Simulation summary

[r2SCAN+rVV10] BaAu₃As₃ (space group Pm-3n, cubic): CIE 1976 lightness = 79, colour parameter a* = 1, CIELAB yellow-blue coordinate b* = 5, CIE 1976 a,b chroma = 5
[r²SCAN] RbCrTeO₆ (space group P312, trigonal): in-plane electron effective mass m*ab = 32 mₑ
[HSE06] Zn₃O(SO₄)₂ (space group P2₁/m, monoclinic): theoretical energy band gap = 5.62 eV
[r²SCAN] LiMg3(PO4)(P2O7) (space group Pnma): hydrostatic pressure coefficient of the energy gap = 59.6 meV/GPa, theoretical derivative of the band gap with respect to ln V = -5.39 eV, theoretical V(∂Eg^dir/∂V) = -5.33 eV, B = 90.5 GPa